First-principles data

r2SCAN meta-GGA gives Ca2SiO3Cl2 (space group I4/m, No. 87) a static k value of 9.7.
r2SCAN meta-GGA predicts that Ca2Mg2GeSi (space group P4mm) has a per-axis rms displacement of Ca atoms from equilibrium at 0 K of 0.056 Å, a per-axis rms displacement of Mg atoms from equilibrium at 0 K of 0.057 Å, a per-axis rms displacement of Ge atoms from equilibrium at 0 K of 0.044 Å and a per-axis rms displacement of Si atoms from equilibrium at 0 K of 0.055 Å.